DFT results

At the DFT (r2SCAN) level, intermetallic Rh5In3 in #65 shows an ε2^inter(3 eV) of 13 and an ε2^inter(5 eV) of 7.5.
According to DFT (r2SCAN), Mg2In in P-62m has an ε2^inter(0.5 eV) of 45, an ε2^inter(0.75 eV) of 52, an ε2^inter(1 eV) of 39, an ε2^inter(1.25 eV) of 45, an ε2^inter(1.5 eV) of 67 and an ε2^inter(2 eV) of 32.